Calculated properties

zincite (zinc(II) oxide), defect pair of a missing Zn atom and an Al substitutional on Zn (v_{Zn}–Al_{Zn}), in its lowest form at each charge / HSE06 hybrid DFT (remark: not checked against measurements) / acceptor ionization energy (0/-1): 0.83 eV / ∂(ε(0/-1) − E_VBM)/∂P: -12 meV/GPa / pressure coefficient of EC − ε(0/-1): 28 meV/GPa
Cl on Te's site in free-standing monolayer 2H-WTe2 / r2SCAN+rVV10 + SOC (remark: depends on the cell's size; a carrier spreads over the cell; such values missed their lab check) / (+1/0) thermodynamic transition level above the valence band edge: 0.53 eV / donor ionization energy (+1/0): 0.33 eV / charge-state transition energy E(+1/0) on the absolute vacuum scale: -4.06 eV / acceptor ionization energy (0/-1): 0.77 eV / (0/-1) thermodynamic transition level below the conduction band edge: 0.08 eV / charge-state transition energy E(0/-1) on the absolute vacuum scale: -3.82 eV
baddeleyite-type hafnia, Sr substitutional on Hf (Sr_{Hf}), net spin 0 μB at charge 0 and 1 μB at charge -1, in a metastable form at charge -1 / HSE06 hybrid DFT (remark: one charge is never the lowest (negative U)) / acceptor ionization energy (0/-1): 1.70 eV / (0/-1) thermodynamic transition level below the conduction band edge: 4.02 eV
interstitial O in amorphous In-Ga-Zn-O with an In:Ga:Zn atomic ratio of 2:3:1, at a site where it rests at charge 0 as a peroxide ion, with O bonded to Ga at 1.93 Å, In at 2.18 Å, In at 2.41 Å, and O bonded to Ga at 2.04 Å, Ga at 2.25 Å / r2SCAN meta-GGA (remark: a learned potential made the glass; not checked against measurements, and a related check on crystals missed; one site in one model) / (0/-2) thermodynamic transition level above the valence band edge: 0.53 eV
substitutional Os on the W site in freestanding 2H-WS2 monolayer / r2SCAN+rVV10 + SOC (remark: such values missed their lab check) / (+2/+1) thermodynamic transition level above the valence band edge: -0.33 eV / (+2/+1) thermodynamic transition level below the conduction band edge: 2.04 eV / charge-state transition energy E(+2/+1) on the absolute vacuum scale: -6.06 eV / (+1/0) thermodynamic transition level above the valence band edge: 0.54 eV / donor ionization energy (+1/0): 1.17 eV / charge-state transition energy E(+1/0) on the absolute vacuum scale: -5.18 eV
ZrO2 (zirconium dioxide) (P42/nmc, no. 137), S substitutional on O (S_{O}) / DD-RSH-CAM / (+2/0) thermodynamic transition level above the valence band edge: 3.21 eV / (+2/0) thermodynamic transition level below the conduction band edge: 3.45 eV
w-aluminum nitride, defect pair of a Si substitutional on Al and a Mg substitutional on Al (Si_{Al}–Mg_{Al}), in its lowest form at each charge / HSEsol (remark: not checked against measurements) / (+1/0) thermodynamic transition level above the valence band edge: 0.20 eV / ∂(ε(+1/0) − E_VBM)/∂P: -4 meV/GPa / pressure coefficient of EC − ε(+1/0): 47 meV/GPa
hexagonal lanthana (P-3m1, no. 164), Ge substitutional on La (Ge_{La}), in its lowest form at each charge / HSE06 hybrid DFT (remark: not checked against measurements) / (+1/-1) thermodynamic transition level above the valence band edge: 3.43 eV / ∂(ε(+1/-1) − E_VBM)/∂P: 15 meV/GPa / pressure coefficient of EC − ε(+1/-1): -10 meV/GPa
1T-hafnium disulphide, interstitial C atom (C_{i}) / r2SCAN+rVV10 with HSE06 band edges (remark: a lower state may be missing; a charge may not be stable) / (-1/-2) thermodynamic transition level above the valence band edge: 1.08 eV / (-1/-2) thermodynamic transition level below the conduction band edge: 0.77 eV
zinc-blende InAs (F-43m), interstitial B / r2SCAN+rVV10 with HSE06 band edges + a hydrogenic model with r2SCAN's band mass (remark: a lower state may be missing; spin-orbit coupling matters here, and is left out; this method missed its lab check) / (+1/0) thermodynamic transition level above the valence band edge: 0.42 eV / donor ionization energy (+1/0): 0.00 eV
I adatom on free-standing monolayer h-BN / dielectric-dependent range-separated hybrid r2SCAN (remark: such values missed their lab check) / (+1/0) thermodynamic transition level above the valence band edge: 0.75 eV / charge-state transition energy E(+1/0) on the absolute vacuum scale: -7.10 eV / acceptor ionization energy (0/-1): 4.00 eV / charge-state transition energy E(0/-1) on the absolute vacuum scale: -3.85 eV
substitutional Al on the Se site in freestanding 2H-WSe2 monolayer / rev-vdW-DF2 (remark: such values missed their lab check) / (-1/-2) thermodynamic transition level above the valence band edge: 2.25 eV / (-1/-2) thermodynamic transition level below the conduction band edge: -0.65 eV / charge-state transition energy E(-1/-2) on the absolute vacuum scale: -3.06 eV
diamond-cubic Ge (Fd-3m), interstitial H, net spin 1 μB at charge 0 and 0 μB at charge -1, in a metastable form at charge 0 / HSE06 hybrid DFT (remark: one charge is never the lowest (negative U)) / acceptor ionization energy (0/-1): 0.07 eV / (0/-1) thermodynamic transition level below the conduction band edge: 0.72 eV
InGaZnO4 (IGZO) (P2/m, no. 10), Li substitutional on Zn (Li_{Zn}), with its cations ordered, in its lowest form at each charge / HSE06 hybrid DFT (remark: not checked against measurements) / (+1/0) thermodynamic transition level above the valence band edge: 0.23 eV / ∂(ε(+1/0) − E_VBM)/∂P: -20 meV/GPa / pressure coefficient of EC − ε(+1/0): 43 meV/GPa
sellaite (magnesium fluoride), P substitutional on Mg (P_{Mg}) / r2SCAN with HSE06 band edges (remark: the host's gap may be too narrow) / (+1/0) thermodynamic transition level above the valence band edge: 6.10 eV / donor ionization energy (+1/0): 3.36 eV
alpha-tellurium dioxide, As substitutional on Te (As_{Te}) / HSE06 hybrid DFT (remark: the host's gap may be too narrow; not checked against measurements) / (+1/-1) thermodynamic transition level above the valence band edge: 1.43 eV / (+1/-1) thermodynamic transition level below the conduction band edge: 2.78 eV
4H-silicon carbide, defect pair of a missing Si atom and a F substitutional on C (v_{Si}–F_{C}), on the hexagonal site of Si and the quasi-cubic site of C, net spin 1 μB at charge +2 and 2 μB at charge +1 / r2SCAN meta-GGA (remark: may be a broken-symmetry spin state; this method missed its lab check) / (+2/+1) thermodynamic transition level above the valence band edge: 0.34 eV / (+2/+1) thermodynamic transition level below the conduction band edge: 2.27 eV
Cl adatom on a freestanding GaS monolayer / r2SCAN+rVV10 + SOC (remark: such values missed their lab check) / (+1/0) thermodynamic transition level above the valence band edge: 1.15 eV / donor ionization energy (+1/0): 1.66 eV / charge-state transition energy E(+1/0) on the absolute vacuum scale: -5.34 eV / acceptor ionization energy (0/-1): 1.67 eV / (0/-1) thermodynamic transition level below the conduction band edge: 1.14 eV / charge-state transition energy E(0/-1) on the absolute vacuum scale: -4.83 eV
S on Sn's site in free-standing monolayer SnS (puckered) / r2SCAN+rVV10 + SOC (remark: one charge is never the lowest in HSE06 (negative U); such values missed their lab check) / (+2/+1) thermodynamic transition level above the valence band edge: -0.08 eV / (+2/+1) thermodynamic transition level below the conduction band edge: 1.87 eV / charge-state transition energy E(+2/+1) on the absolute vacuum scale: -5.04 eV
zinc-blende GeSi, Li substitutional on Si (Li_{Si}) / DD-RSH-CAM (remark: a charge may not be stable) / (+1/0) thermodynamic transition level above the valence band edge: 0.07 eV / donor ionization energy (+1/0): 0.94 eV
interstitial O in amorphous In-Ga-Zn oxide (In:Ga:Zn = 10:1:1), at a site where it rests at charge 0 as a peroxide ion, with O bonded to In at 2.24 Å, Ga at 2.26 Å, In at 2.27 Å, and O bonded to In at 2.14 Å, In at 2.29 Å / HSE06 hybrid DFT (remark: a learned potential made the glass; not checked against measurements, and a related check on crystals missed; one site in one model) / (0/-2) thermodynamic transition level above the valence band edge: 1.55 eV
2H-MoS2 (P63/mmc), interstitial Al / HSE06 + a hydrogenic model with r2SCAN's band mass (remark: a lower state may be missing; this method missed its lab check) / (+1/0) thermodynamic transition level above the valence band edge: 1.36 eV / donor ionization energy (+1/0): 0.09 eV
α-Al2O3 (R-3c), Si on O's site / r2SCAN with HSE06 band edges (remark: the host's gap may be too narrow) / (+1/0) thermodynamic transition level above the valence band edge: 5.05 eV / donor ionization energy (+1/0): 3.06 eV / acceptor ionization energy (0/-1): 5.62 eV / (0/-1) thermodynamic transition level below the conduction band edge: 2.49 eV / (-1/-2) thermodynamic transition level above the valence band edge: 6.78 eV / (-1/-2) thermodynamic transition level below the conduction band edge: 1.33 eV
zinc-blende ZnTe, Sn substitutional on Zn (Sn_{Zn}) / r2SCAN+rVV10 with HSE06 band edges (remark: spin-orbit coupling matters here, and is left out; a charge may not be stable) / (0/-2) thermodynamic transition level above the valence band edge: 2.31 eV / (0/-2) thermodynamic transition level below the conduction band edge: 0.01 eV
B1 magnesia, P substitutional on O (P_{O}), net spin 1 μB at charge +2 and 2 μB at charge +1 / r2SCAN meta-GGA (remark: one charge is never the lowest (negative U); this method missed its lab check) / (+2/+1) thermodynamic transition level above the valence band edge: 0.77 eV / (+2/+1) thermodynamic transition level below the conduction band edge: 4.92 eV
interstitial O in amorphous In-Ga-Zn-O with an In:Ga:Zn atomic ratio of 3:2:1, at a site where it rests at charge 0 as a peroxide ion, with O bonded to Ga at 1.89 Å, Ga at 2.06 Å, and O bonded to Ga at 2.08 Å, In at 2.15 Å, In at 2.34 Å / HSE06 hybrid DFT (remark: a learned potential made the glass; not checked against measurements, and a related check on crystals missed; one site in one model) / (0/-2) thermodynamic transition level above the valence band edge: 1.88 eV
N-doped amorphous Ga-Zn-O (one N_O, Ga:Zn = 1:5), at an O site originally bonded to Zn at 1.93 Å, Zn at 1.95 Å, Zn at 1.95 Å, Zn at 2.02 Å / HSE06 hybrid DFT (remark: a learned potential made the glass; not checked against measurements, and a related check on crystals missed; one site in one model) / (+1/-1) thermodynamic transition level above the valence band edge: 1.16 eV
cubic boron arsenide (F-43m, no. 216), S substitutional on As (S_{As}) / DD-RSH-CAM (remark: this method missed its lab check) / (+1/0) thermodynamic transition level above the valence band edge: 1.70 eV / donor ionization energy (+1/0): 0.09 eV
zinc-blende AlP (F-43m), interstitial Ru / DD-RSH-CAM (remark: a lower state may be missing; less sure for a partly filled d or f shell; this method missed its lab check) / (+2/+1) thermodynamic transition level above the valence band edge: 0.82 eV / (+2/+1) thermodynamic transition level below the conduction band edge: 1.67 eV / (+1/0) thermodynamic transition level above the valence band edge: 1.39 eV / donor ionization energy (+1/0): 1.10 eV
substitutional Re on the Mo site with an adjacent H adatom in freestanding single-layer 2H-MoSe2 / HSE06 hybrid DFT (remark: the defect holds the carrier little better than the perfect sheet does; the carrier is lower when delocalised; the same atoms are lower as another defect; such values missed their lab check) / acceptor ionization energy (0/-1): 2.29 eV / (0/-1) thermodynamic transition level below the conduction band edge: -0.31 eV / charge-state transition energy E(0/-1) on the absolute vacuum scale: -3.43 eV
yttrium aluminum nitride (YAl3N4) (Cm, no. 8), B substitutional on Al (B_{Al}), an ordered alloy, on the 2a site with 4 N neighbours at a mean 1.92 Å / HSE06 hybrid DFT (remark: a charge may not be stable; the host's gap may be too narrow) / acceptor ionization energy (0/-1): 3.74 eV / (0/-1) thermodynamic transition level below the conduction band edge: 0.00 eV
Ta3N5 (Cmcm), Si on Ta's site, on the 8f site with 6 N neighbours at a mean 2.09 Å / HSE06 hybrid DFT (remark: not checked against measurements) / (+3/-1) thermodynamic transition level above the valence band edge: 1.13 eV / (+3/-1) thermodynamic transition level below the conduction band edge: 1.14 eV